At the rVV10 level, TaMoS3Te in P3m1 (-1% biaxial strain in the (0001) plane) shows an average volume per atom of 20.8 Å^3/atom.
At the PBEsol level, NiCuP2 in P-3m1 shows an average volume per atom of 13.0 Å^3/atom.
According to PET-OMat-S+D3(BJ) (machine-learned potential), Hg4BeSe5 in I-4, No. 82 has an average volume per atom of 26.3 Å^3/atom.
According to HISS, ordered AlP0.25As0.5Sb0.25 in P-4m2, No. 115 has an average volume per atom of 23.5 Å^3/atom.
According to r2SCAN+SOC, ordered Sn0.6Si0.3Ge0.1 in R3m, No. 160 (3 GPa) has an average volume per atom of 27.7 Å^3/atom.
According to HSE06, Mg2Y2LuIn in P-3m1 (-1.5% biaxial strain in the (0001) plane) has an average volume per atom of 25.8 Å^3/atom.
According to PBEsol, CuPtLaCa in P3m1, No. 156 has an average volume per atom of 24.4 Å^3/atom.
At the r²SCAN level, NiInF6 in R-3, No. 148 (-1.5% [0001] uniaxial strain) shows an average volume per atom of 12.8 Å^3/atom.
According to LDA, SbInO3 in R3c, No. 161 has an average volume per atom of 14.3 Å^3/atom.
At the r²SCAN level, Sn2Co2ZrLa in P-3m1, No. 164 shows an average volume per atom of 21.1 Å^3/atom.
According to PBEsol, TlKS5 in Cm, No. 8 has an average volume per atom of 25.8 Å^3/atom.
At the HSE03 level, In4BSb5 in Imm2 (-0.5% biaxial strain in the (001) plane) shows an average volume per atom of 31.0 Å^3/atom.
At the PBEsol level, Hf2PtNiGe2 in P-4m2 shows an average volume per atom of 17.6 Å^3/atom.
According to PBEsol, ScInF6 in Fm-3m has an average volume per atom of 17.0 Å^3/atom.
According to AM05, InSr3O in Pm-3m, No. 221 (-2% (001) biaxial strain) has an average volume per atom of 27.3 Å^3/atom.
According to PBEsol, Au4MnHf in C2/m, No. 12 has an average volume per atom of 17.1 Å^3/atom.